{"formula": "chalcopyrite zinc silicon diphosphide", "sg": "#122", "xc": "G0W0 with the Wannier-Mott model (from r2SCAN)", "remark": "with the binding by the Wannier-Mott model", "calculated optical bandgap at the G0W0/BSE level [eV]": 2.12, "lowest zero-momentum exciton energy EX (G0W0/BSE) [eV]": 2.12, "expt.": "band gap 2.07 eV (chalcopyrite, 298 K, pseudodirect, possibly indirect)"}
{"formula": "tetragonal rutile tin(IV) oxide", "xc": "G0W0 with the Wannier-Mott model (from r2SCAN)", "remark": "with the binding by the Wannier-Mott model", "calculated optical bandgap at the G0W0/BSE level [eV]": 3.26, "lowest zero-momentum exciton energy EX (G0W0/BSE) [eV]": 3.26, "expt.": "band gap 3.7 eV (n-type)"}
{"formula": "calcium cadmium oxide Ca9CdO10", "sg": "#12", "xc": "G0W0 with the Bethe-Salpeter equation (from r2SCAN)", "calculated optical bandgap at the G0W0/BSE level [eV]": 5.28, "calculated exciton binding energy included in the optical gap [eV]": 0.43}
{"formula": "calcium cadmium oxide Ca3Cd2O5", "sg": "#12", "xc": "G0W0 with the Bethe-Salpeter equation (from r2SCAN)", "remark": "estimated for the indirect exciton, with the direct one at 4.13 eV", "calculated optical bandgap at the G0W0/BSE level [eV]": 3.83}
{"formula": "hafnium tin oxide Hf5Sn7O24", "sg": "#3", "xc": "G0W0 with the Bethe-Salpeter equation (from r2SCAN)", "calculated optical bandgap at the G0W0/BSE level [eV]": 4.36, "lowest zero-momentum exciton energy EX (G0W0/BSE) [eV]": 4.36, "calculated exciton binding energy included in the optical gap [eV]": 0.27}
{"formula": "Rb4Y2CdHfO8", "sg": "#64", "xc": "G0W0 with the Bethe-Salpeter equation (from r2SCAN)", "calculated optical bandgap at the G0W0/BSE level [eV]": 4.44, "calculated exciton binding energy included in the optical gap [eV]": 0.55}
{"formula": "Al2Ge5O13", "sg": "#15", "xc": "G0W0 with the Bethe-Salpeter equation (from r2SCAN)", "calculated optical bandgap at the G0W0/BSE level [eV]": 5.44, "lowest zero-momentum exciton energy EX (G0W0/BSE) [eV]": 5.44, "calculated exciton binding energy included in the optical gap [eV]": 0.31}